DFT results

PBEsol predicts that V4Cu3Ni [Fmm2] (remark: doubtful: the cell and its end members may not have kept one structure) has a ΔH_mix relative to VNi (Pmma) and VCu (Pmma) of 7.703 meV atom⁻¹.